Task: estimate the r2SCAN meta-GGA result for Sc2Ga4AlInO12 [C2].
Answer: shortest Ga–neighbor distance in the first coordination shell 1.823 Å and largest Ga–ligand distance in the first coordination shell 1.893 Å

Task: estimate the HSE06+D3 result for pentaerythritol (C5H12O4).
Answer: calculated E_gap 6.90 eV

Task: estimate the DFT-LDA result for Ta2W3Mo2 [R-3m].
Answer: D(E) averaged from about 0.2 eV below to about 0.2 eV above EF 0.415 states/eV per atom

Task: estimate the r2SCAN meta-GGA result for Rh3Li2 [R-3m].
Answer: average volume per atom 14.2 Å³/atom